Simulation summary

monoclinic SiAs (C2/m)
functional: r2SCAN
theoretical density: 3.54 g/cm3
formation energy with respect to competing phases: -39 meV atom⁻¹
cohesive energy Ec: 3.89 eV per atom
experiment: density 3.76 g/cm³

BaSrZr2O6 (Imm2)
functional: r2SCAN
volume per atom: 14.4 Å3/atom

RbMn2CuAs2 (I4/mmm)
functional: r2SCAN
calculated direct band gap: 1.04 eV

KY(CO3)2 (R-3)
functional: r2SCAN+rVV10
volume per atom: 13.7 Å3/atom

ZrO2 (I4/mmm)
functional: r2SCAN
calculated band-gap energy: 4.86 eV
experiment: ZrO2 (phase not stated): band gap 5.8 eV

Cs2SrSn4Se10 (P1)
functional: r2SCAN+rVV10
volume per atom: 34.5 Å3/atom

TlNbO3 (R-3)
functional: r2SCAN
calculated band-gap energy: 2.74 eV

Ta2Ni2BP (Pmc2_1)
functional: PBE
volume per atom: 12.1 Å3/atom

Mn2VO6 (P42/mnm)
functional: r2SCAN+U
formation energy with respect to competing phases: 16 meV atom⁻¹

FePd2Te2 (P2_1/m)
functional: r2SCAN
volume per atom: 20.8 Å3/atom

pyrite-type MgO2
functional: HSEsol
volume per atom: 9.2 Å3/atom

PtAu3Sn6 (P3m1)
functional: r2SCAN
volume per atom: 23.6 Å3/atom